First-principles data

According to Boltzmann equation in the hybrid HSE06, with Mg's mass set to 175, rhombohedral MgNi4O8 (space group R-3m) (temperature: 300, mass of: Mg, mass: 175.0) (remark: without scattering by spins, k-mesh untested) has a HSE06 Boltzmann-transport mean phonon thermal conductivity at 300 K with mass substitution on one element of 18.70 W m-1 K-1, a phonon thermal conductivity κph in the best heat-conducting direction at 300 K from HSE06 Boltzmann transport, with the mass of one atomic species altered of 24.43 W m-1 K-1, a lattice thermal conductivity along the least conductive direction at 300 K (BTE, HSE06, atomic mass of one element changed) of 7.23 W m-1 K-1, a κL,max/κL,min at 300 K (HSE06 phonon BTE, mass of one element altered) of 3.38, an average κL without isotope scattering at 300 K (HSE06 BTE, one element's mass modified) of 19.86 W m-1 K-1 and an a-axis phonon thermal conductivity κph at T = 300 K from HSE06 Boltzmann transport with one element's mass artificially changed of 24.43 W m-1 K-1.
According to Boltzmann equation in the hybrid HSE06, with Te's mass set to 24.3, orthorhombic La4AuTe3 (space group Cmmm) (temperature: 300, mass of: Te, mass: 24.3) (remark: without scattering by electrons or spins, k-mesh untested; metallic, and in good metals electrons carry most of the heat; the lattice part leaves out scattering by electrons, so may be too high) has a HSE06 Boltzmann-transport mean phonon thermal conductivity at 300 K with mass substitution on one element of 10.54 W m-1 K-1, a phonon thermal conductivity κph in the best heat-conducting direction at 300 K from HSE06 Boltzmann transport, with the mass of one atomic species altered of 11.27 W m-1 K-1, a lattice thermal conductivity along the least conductive direction at 300 K (BTE, HSE06, atomic mass of one element changed) of 9.72 W m-1 K-1, a κL,max/κL,min at 300 K (HSE06 phonon BTE, mass of one element altered) of 1.16, an average κL without isotope scattering at 300 K (HSE06 BTE, one element's mass modified) of 10.56 W m-1 K-1 and an a-axis phonon thermal conductivity κph at T = 300 K from HSE06 Boltzmann transport with one element's mass artificially changed of 10.62 W m-1 K-1.
According to Boltzmann equation in the hybrid HSE06, with Ge's mass set to 118.7, wurtzite-derived magnesium germanium nitride (temperature: 300, mass of: Ge, mass: 118.7) has a HSE06 Boltzmann-transport mean phonon thermal conductivity at 300 K with mass substitution on one element of 58.46 W m-1 K-1, a phonon thermal conductivity κph in the best heat-conducting direction at 300 K from HSE06 Boltzmann transport, with the mass of one atomic species altered of 61.21 W m-1 K-1, a lattice thermal conductivity along the least conductive direction at 300 K (BTE, HSE06, atomic mass of one element changed) of 55.89 W m-1 K-1, a κL,max/κL,min at 300 K (HSE06 phonon BTE, mass of one element altered) of 1.10, an average κL without isotope scattering at 300 K (HSE06 BTE, one element's mass modified) of 65.90 W m-1 K-1 and a phonon ⟨Γ/ω⟩ at 300 K (HSE06, BTE, modified mass for one element) of 0.41 %.
At the Boltzmann equation in the hybrid HSE06, with Ga's mass set to 52 level, rhombohedral Sc3GaO6 (space group R-3) (temperature: 300, mass of: Ga, mass: 52.0) shows a HSE06 Boltzmann-transport mean phonon thermal conductivity at 300 K with mass substitution on one element of 13.35 W m-1 K-1, a phonon thermal conductivity κph in the best heat-conducting direction at 300 K from HSE06 Boltzmann transport, with the mass of one atomic species altered of 13.69 W m-1 K-1, a lattice thermal conductivity along the least conductive direction at 300 K (BTE, HSE06, atomic mass of one element changed) of 12.66 W m-1 K-1, a κL,max/κL,min at 300 K (HSE06 phonon BTE, mass of one element altered) of 1.08, an average κL without isotope scattering at 300 K (HSE06 BTE, one element's mass modified) of 13.37 W m-1 K-1 and a phonon ⟨Γ/ω⟩ at 300 K (HSE06, BTE, modified mass for one element) of 1.53 %.
According to Boltzmann equation in the hybrid HSE06, with Be's mass set to 70, MgBeSe2 (space group I-42d) (temperature: 300, mass of: Be, mass: 70.0) has a HSE06 Boltzmann-transport mean phonon thermal conductivity at 300 K with mass substitution on one element of 14.38 W m-1 K-1, a phonon thermal conductivity κph in the best heat-conducting direction at 300 K from HSE06 Boltzmann transport, with the mass of one atomic species altered of 14.59 W m-1 K-1, a lattice thermal conductivity along the least conductive direction at 300 K (BTE, HSE06, atomic mass of one element changed) of 13.94 W m-1 K-1, a κL,max/κL,min at 300 K (HSE06 phonon BTE, mass of one element altered) of 1.05, an average κL without isotope scattering at 300 K (HSE06 BTE, one element's mass modified) of 14.90 W m-1 K-1 and a phonon ⟨Γ/ω⟩ at 300 K (HSE06, BTE, modified mass for one element) of 0.63 %.
At the Boltzmann equation in the hybrid HSE06, with Cd's mass set to 24.3 level, chalcopyrite CdSiAs2 (space group I-42d) (temperature: 300, mass of: Cd, mass: 24.3) shows a HSE06 Boltzmann-transport mean phonon thermal conductivity at 300 K with mass substitution on one element of 18.48 W m-1 K-1, a phonon thermal conductivity κph in the best heat-conducting direction at 300 K from HSE06 Boltzmann transport, with the mass of one atomic species altered of 19.17 W m-1 K-1, a lattice thermal conductivity along the least conductive direction at 300 K (BTE, HSE06, atomic mass of one element changed) of 17.10 W m-1 K-1, a κL,max/κL,min at 300 K (HSE06 phonon BTE, mass of one element altered) of 1.12, an average κL without isotope scattering at 300 K (HSE06 BTE, one element's mass modified) of 18.59 W m-1 K-1 and a phonon ⟨Γ/ω⟩ at 300 K (HSE06, BTE, modified mass for one element) of 0.63 %.
According to Boltzmann equation in the hybrid HSE06, with Si's mass set to 72.6, tetragonal Zn2SnSiP4 (space group I-4) (temperature: 300, mass of: Si, mass: 72.6) has a HSE06 Boltzmann-transport mean phonon thermal conductivity at 300 K with mass substitution on one element of 32.57 W m-1 K-1, a phonon thermal conductivity κph in the best heat-conducting direction at 300 K from HSE06 Boltzmann transport, with the mass of one atomic species altered of 33.02 W m-1 K-1, a lattice thermal conductivity along the least conductive direction at 300 K (BTE, HSE06, atomic mass of one element changed) of 31.68 W m-1 K-1, a κL,max/κL,min at 300 K (HSE06 phonon BTE, mass of one element altered) of 1.04, an average κL without isotope scattering at 300 K (HSE06 BTE, one element's mass modified) of 34.69 W m-1 K-1 and a phonon ⟨Γ/ω⟩ at 300 K (HSE06, BTE, modified mass for one element) of 0.80 %.
At the Boltzmann equation in the hybrid HSE06, with Ca's mass set to 137 level, grossite monocalcium dialuminate (temperature: 300, mass of: Ca, mass: 137.0) shows a HSE06 Boltzmann-transport mean phonon thermal conductivity at 300 K with mass substitution on one element of 7.34 W m-1 K-1, a phonon thermal conductivity κph in the best heat-conducting direction at 300 K from HSE06 Boltzmann transport, with the mass of one atomic species altered of 9.21 W m-1 K-1, a lattice thermal conductivity along the least conductive direction at 300 K (BTE, HSE06, atomic mass of one element changed) of 6.27 W m-1 K-1, a κL,max/κL,min at 300 K (HSE06 phonon BTE, mass of one element altered) of 1.47, an average κL without isotope scattering at 300 K (HSE06 BTE, one element's mass modified) of 7.40 W m-1 K-1 and a phonon ⟨Γ/ω⟩ at 300 K (HSE06, BTE, modified mass for one element) of 1.21 %.
According to Boltzmann equation in the hybrid HSE06, with Sr's mass set to 40.1, Sr2Hf7O16 (space group R-3) (temperature: 300, grain: 20, mass of: Sr, mass: 40.1) has a HSE06 Boltzmann-transport mean phonon thermal conductivity at 300 K with mass substitution on one element of 5.26 W m-1 K-1, a phonon thermal conductivity κph in the best heat-conducting direction at 300 K from HSE06 Boltzmann transport, with the mass of one atomic species altered of 5.73 W m-1 K-1, a lattice thermal conductivity along the least conductive direction at 300 K (BTE, HSE06, atomic mass of one element changed) of 5.03 W m-1 K-1, a κL,max/κL,min at 300 K (HSE06 phonon BTE, mass of one element altered) of 1.14, an average κL without isotope scattering at 300 K (HSE06 BTE, one element's mass modified) of 5.27 W m-1 K-1 and a phonon ⟨Γ/ω⟩ at 300 K (HSE06, BTE, modified mass for one element) of 2.32 %.
According to Boltzmann equation in the hybrid HSE06, with Ti's mass set to 178.5, cubic Ca6TiO8 (space group Fm-3m) (temperature: 300, mass of: Ti, mass: 178.5) has a HSE06 Boltzmann-transport mean phonon thermal conductivity at 300 K with mass substitution on one element of 6.12 W m-1 K-1, a phonon thermal conductivity κph in the best heat-conducting direction at 300 K from HSE06 Boltzmann transport, with the mass of one atomic species altered of 6.12 W m-1 K-1, a lattice thermal conductivity along the least conductive direction at 300 K (BTE, HSE06, atomic mass of one element changed) of 6.12 W m-1 K-1, a κL,max/κL,min at 300 K (HSE06 phonon BTE, mass of one element altered) of 1.00, an average κL without isotope scattering at 300 K (HSE06 BTE, one element's mass modified) of 6.20 W m-1 K-1 and a phonon ⟨Γ/ω⟩ at 300 K (HSE06, BTE, modified mass for one element) of 2.17 %.
According to Boltzmann equation in the hybrid HSE06, with Sr's mass set to 40.1, Sr2Zr7O16 (space group R-3) (temperature: 300, grain: 20, mass of: Sr, mass: 40.1) has a HSE06 Boltzmann-transport mean phonon thermal conductivity at 300 K with mass substitution on one element of 5.88 W m-1 K-1, a phonon thermal conductivity κph in the best heat-conducting direction at 300 K from HSE06 Boltzmann transport, with the mass of one atomic species altered of 6.32 W m-1 K-1, a lattice thermal conductivity along the least conductive direction at 300 K (BTE, HSE06, atomic mass of one element changed) of 5.66 W m-1 K-1, a κL,max/κL,min at 300 K (HSE06 phonon BTE, mass of one element altered) of 1.12, an average κL without isotope scattering at 300 K (HSE06 BTE, one element's mass modified) of 5.91 W m-1 K-1 and a phonon ⟨Γ/ω⟩ at 300 K (HSE06, BTE, modified mass for one element) of 2.27 %.
At the Boltzmann equation in the hybrid HSE06, with Ge's mass set to 207.2 level, monoclinic Li4MnGeO6 (space group C2) (temperature: 300, mass of: Ge, mass: 207.2) (remark: without scattering by spins) shows a HSE06 Boltzmann-transport mean phonon thermal conductivity at 300 K with mass substitution on one element of 5.40 W m-1 K-1, a phonon thermal conductivity κph in the best heat-conducting direction at 300 K from HSE06 Boltzmann transport, with the mass of one atomic species altered of 6.41 W m-1 K-1, a lattice thermal conductivity along the least conductive direction at 300 K (BTE, HSE06, atomic mass of one element changed) of 3.73 W m-1 K-1, a κL,max/κL,min at 300 K (HSE06 phonon BTE, mass of one element altered) of 1.72, an average κL without isotope scattering at 300 K (HSE06 BTE, one element's mass modified) of 5.55 W m-1 K-1 and an a-axis phonon thermal conductivity κph at T = 300 K from HSE06 Boltzmann transport with one element's mass artificially changed of 6.39 W m-1 K-1.
According to Boltzmann equation in the hybrid HSE06, with H's mass set to 16, Gd2H4S (space group R-3m) (temperature: 300, mass of: H, mass: 16.0) (remark: without scattering by spins) has a HSE06 Boltzmann-transport mean phonon thermal conductivity at 300 K with mass substitution on one element of 5.91 W m-1 K-1, a phonon thermal conductivity κph in the best heat-conducting direction at 300 K from HSE06 Boltzmann transport, with the mass of one atomic species altered of 6.23 W m-1 K-1, a lattice thermal conductivity along the least conductive direction at 300 K (BTE, HSE06, atomic mass of one element changed) of 5.29 W m-1 K-1, a κL,max/κL,min at 300 K (HSE06 phonon BTE, mass of one element altered) of 1.18, an average κL without isotope scattering at 300 K (HSE06 BTE, one element's mass modified) of 5.97 W m-1 K-1 and an a-axis phonon thermal conductivity κph at T = 300 K from HSE06 Boltzmann transport with one element's mass artificially changed of 6.23 W m-1 K-1.
According to Boltzmann equation in the hybrid HSE06, with Zn's mass set to 24.3, tetragonal Mg3ZnTe4 (space group I-42m) (temperature: 300, grain: 20, mass of: Zn, mass: 24.3) has a HSE06 Boltzmann-transport mean phonon thermal conductivity at 300 K with mass substitution on one element of 14.25 W m-1 K-1, a phonon thermal conductivity κph in the best heat-conducting direction at 300 K from HSE06 Boltzmann transport, with the mass of one atomic species altered of 14.46 W m-1 K-1, a lattice thermal conductivity along the least conductive direction at 300 K (BTE, HSE06, atomic mass of one element changed) of 13.84 W m-1 K-1, a κL,max/κL,min at 300 K (HSE06 phonon BTE, mass of one element altered) of 1.04, an average κL without isotope scattering at 300 K (HSE06 BTE, one element's mass modified) of 14.87 W m-1 K-1 and a phonon ⟨Γ/ω⟩ at 300 K (HSE06, BTE, modified mass for one element) of 0.90 %.
According to Boltzmann equation in the hybrid HSE06, with Ag's mass set to 6.9, chalcopyrite silver aluminum ditelluride (temperature: 300, grain: 20, mass of: Ag, mass: 6.9) has a HSE06 Boltzmann-transport mean phonon thermal conductivity at 300 K with mass substitution on one element of 4.93 W m-1 K-1, a phonon thermal conductivity κph in the best heat-conducting direction at 300 K from HSE06 Boltzmann transport, with the mass of one atomic species altered of 4.97 W m-1 K-1, a lattice thermal conductivity along the least conductive direction at 300 K (BTE, HSE06, atomic mass of one element changed) of 4.84 W m-1 K-1, a κL,max/κL,min at 300 K (HSE06 phonon BTE, mass of one element altered) of 1.03, an average κL without isotope scattering at 300 K (HSE06 BTE, one element's mass modified) of 5.05 W m-1 K-1 and a phonon ⟨Γ/ω⟩ at 300 K (HSE06, BTE, modified mass for one element) of 2.79 %.
At the Boltzmann equation in the hybrid HSE06, with Na's mass set to 137 level, NaPtGaO4 (space group Imma) (temperature: 300, mass of: Na, mass: 137.0) shows a HSE06 Boltzmann-transport mean phonon thermal conductivity at 300 K with mass substitution on one element of 12.36 W m-1 K-1, a phonon thermal conductivity κph in the best heat-conducting direction at 300 K from HSE06 Boltzmann transport, with the mass of one atomic species altered of 14.74 W m-1 K-1, a lattice thermal conductivity along the least conductive direction at 300 K (BTE, HSE06, atomic mass of one element changed) of 11.12 W m-1 K-1, a κL,max/κL,min at 300 K (HSE06 phonon BTE, mass of one element altered) of 1.33, an average κL without isotope scattering at 300 K (HSE06 BTE, one element's mass modified) of 12.41 W m-1 K-1 and a phonon ⟨Γ/ω⟩ at 300 K (HSE06, BTE, modified mass for one element) of 1.13 %.
At the Boltzmann equation in the hybrid HSE06, with Sr's mass set to 40.1 level, orthorhombic SrAlO(BO3) (space group Cccm) (temperature: 300, mass of: Sr, mass: 40.1) shows a HSE06 Boltzmann-transport mean phonon thermal conductivity at 300 K with mass substitution on one element of 2.31 W m-1 K-1, a phonon thermal conductivity κph in the best heat-conducting direction at 300 K from HSE06 Boltzmann transport, with the mass of one atomic species altered of 3.47 W m-1 K-1, a lattice thermal conductivity along the least conductive direction at 300 K (BTE, HSE06, atomic mass of one element changed) of 1.34 W m-1 K-1, a κL,max/κL,min at 300 K (HSE06 phonon BTE, mass of one element altered) of 2.58, an average κL without isotope scattering at 300 K (HSE06 BTE, one element's mass modified) of 2.33 W m-1 K-1 and a phonon ⟨Γ/ω⟩ at 300 K (HSE06, BTE, modified mass for one element) of 4.12 %.
According to Boltzmann equation in the hybrid HSE06, with Cd's mass set to 200.6, CdS (space group P63mc) (temperature: 300, mass of: Cd, mass: 200.6) has a HSE06 Boltzmann-transport mean phonon thermal conductivity at 300 K with mass substitution on one element of 8.92 W m-1 K-1, a phonon thermal conductivity κph in the best heat-conducting direction at 300 K from HSE06 Boltzmann transport, with the mass of one atomic species altered of 9.17 W m-1 K-1, a lattice thermal conductivity along the least conductive direction at 300 K (BTE, HSE06, atomic mass of one element changed) of 8.43 W m-1 K-1, a κL,max/κL,min at 300 K (HSE06 phonon BTE, mass of one element altered) of 1.09, an average κL without isotope scattering at 300 K (HSE06 BTE, one element's mass modified) of 9.30 W m-1 K-1 and a phonon ⟨Γ/ω⟩ at 300 K (HSE06, BTE, modified mass for one element) of 1.02 %.
At the Boltzmann equation in the hybrid HSE06, with Ba's mass set to 40.1 level, monoclinic Ba3Ca2Si2N6 (space group C2/c) (temperature: 300, mass of: Ba, mass: 40.1) shows a HSE06 Boltzmann-transport mean phonon thermal conductivity at 300 K with mass substitution on one element of 3.57 W m-1 K-1, a phonon thermal conductivity κph in the best heat-conducting direction at 300 K from HSE06 Boltzmann transport, with the mass of one atomic species altered of 4.47 W m-1 K-1, a lattice thermal conductivity along the least conductive direction at 300 K (BTE, HSE06, atomic mass of one element changed) of 3.08 W m-1 K-1, a κL,max/κL,min at 300 K (HSE06 phonon BTE, mass of one element altered) of 1.45, an average κL without isotope scattering at 300 K (HSE06 BTE, one element's mass modified) of 3.59 W m-1 K-1 and a phonon ⟨Γ/ω⟩ at 300 K (HSE06, BTE, modified mass for one element) of 1.66 %.
According to Boltzmann equation in the hybrid HSE06, with Ca's mass set to 112.4, ilmenite-type calcium metastannate (temperature: 300, mass of: Ca, mass: 112.4) has a HSE06 Boltzmann-transport mean phonon thermal conductivity at 300 K with mass substitution on one element of 10.02 W m-1 K-1, a phonon thermal conductivity κph in the best heat-conducting direction at 300 K from HSE06 Boltzmann transport, with the mass of one atomic species altered of 10.64 W m-1 K-1, a lattice thermal conductivity along the least conductive direction at 300 K (BTE, HSE06, atomic mass of one element changed) of 8.77 W m-1 K-1, a κL,max/κL,min at 300 K (HSE06 phonon BTE, mass of one element altered) of 1.21, an average κL without isotope scattering at 300 K (HSE06 BTE, one element's mass modified) of 10.20 W m-1 K-1 and a phonon ⟨Γ/ω⟩ at 300 K (HSE06, BTE, modified mass for one element) of 1.48 %.
According to Boltzmann equation in the hybrid HSE06, with Se's mass set to 32.1, orthorhombic CuGaSeS (space group I212121) (temperature: 300, mass of: Se, mass: 32.1) has a HSE06 Boltzmann-transport mean phonon thermal conductivity at 300 K with mass substitution on one element of 8.32 W m-1 K-1, a phonon thermal conductivity κph in the best heat-conducting direction at 300 K from HSE06 Boltzmann transport, with the mass of one atomic species altered of 8.80 W m-1 K-1, a lattice thermal conductivity along the least conductive direction at 300 K (BTE, HSE06, atomic mass of one element changed) of 7.98 W m-1 K-1, a κL,max/κL,min at 300 K (HSE06 phonon BTE, mass of one element altered) of 1.10, an average κL without isotope scattering at 300 K (HSE06 BTE, one element's mass modified) of 8.37 W m-1 K-1 and a phonon ⟨Γ/ω⟩ at 300 K (HSE06, BTE, modified mass for one element) of 3.22 %.
At the Boltzmann equation in the hybrid HSE06, with In's mass set to 65.4 level, orthorhombic ZnInAsTe (space group Pmn21) (temperature: 300, mass of: In, mass: 65.4) shows a HSE06 Boltzmann-transport mean phonon thermal conductivity at 300 K with mass substitution on one element of 10.68 W m-1 K-1, a phonon thermal conductivity κph in the best heat-conducting direction at 300 K from HSE06 Boltzmann transport, with the mass of one atomic species altered of 11.89 W m-1 K-1, a lattice thermal conductivity along the least conductive direction at 300 K (BTE, HSE06, atomic mass of one element changed) of 10.04 W m-1 K-1, a κL,max/κL,min at 300 K (HSE06 phonon BTE, mass of one element altered) of 1.18, an average κL without isotope scattering at 300 K (HSE06 BTE, one element's mass modified) of 10.90 W m-1 K-1 and a phonon ⟨Γ/ω⟩ at 300 K (HSE06, BTE, modified mass for one element) of 1.04 %.
At the Boltzmann equation in the hybrid HSE06, with Ge's mass set to 118.7 level, orthorhombic Ga4GeO7 (space group Pmn21) (temperature: 300, mass of: Ge, mass: 118.7) shows a HSE06 Boltzmann-transport mean phonon thermal conductivity at 300 K with mass substitution on one element of 3.47 W m-1 K-1, a phonon thermal conductivity κph in the best heat-conducting direction at 300 K from HSE06 Boltzmann transport, with the mass of one atomic species altered of 3.87 W m-1 K-1, a lattice thermal conductivity along the least conductive direction at 300 K (BTE, HSE06, atomic mass of one element changed) of 2.70 W m-1 K-1, a κL,max/κL,min at 300 K (HSE06 phonon BTE, mass of one element altered) of 1.43, an average κL without isotope scattering at 300 K (HSE06 BTE, one element's mass modified) of 3.50 W m-1 K-1 and a phonon ⟨Γ/ω⟩ at 300 K (HSE06, BTE, modified mass for one element) of 1.88 %.
At the Boltzmann equation in the hybrid HSE06, with Cr's mass set to 69.7 level, beta-chromium orthophosphate (temperature: 300, mass of: Cr, mass: 69.7) (remark: without scattering by spins) shows a HSE06 Boltzmann-transport mean phonon thermal conductivity at 300 K with mass substitution on one element of 28.50 W m-1 K-1, a phonon thermal conductivity κph in the best heat-conducting direction at 300 K from HSE06 Boltzmann transport, with the mass of one atomic species altered of 34.17 W m-1 K-1, a lattice thermal conductivity along the least conductive direction at 300 K (BTE, HSE06, atomic mass of one element changed) of 24.78 W m-1 K-1, a κL,max/κL,min at 300 K (HSE06 phonon BTE, mass of one element altered) of 1.38, an average κL without isotope scattering at 300 K (HSE06 BTE, one element's mass modified) of 28.73 W m-1 K-1 and an a-axis phonon thermal conductivity κph at T = 300 K from HSE06 Boltzmann transport with one element's mass artificially changed of 34.17 W m-1 K-1.
According to Boltzmann equation in the hybrid HSE06, with Li's mass set to 1, LiSbO3 (space group Pnna) (temperature: 300, mass of: Li, mass: 1.0) has a HSE06 Boltzmann-transport mean phonon thermal conductivity at 300 K with mass substitution on one element of 8.00 W m-1 K-1, a phonon thermal conductivity κph in the best heat-conducting direction at 300 K from HSE06 Boltzmann transport, with the mass of one atomic species altered of 8.89 W m-1 K-1, a lattice thermal conductivity along the least conductive direction at 300 K (BTE, HSE06, atomic mass of one element changed) of 7.46 W m-1 K-1, a κL,max/κL,min at 300 K (HSE06 phonon BTE, mass of one element altered) of 1.19, an average κL without isotope scattering at 300 K (HSE06 BTE, one element's mass modified) of 8.04 W m-1 K-1 and a phonon ⟨Γ/ω⟩ at 300 K (HSE06, BTE, modified mass for one element) of 3.56 %.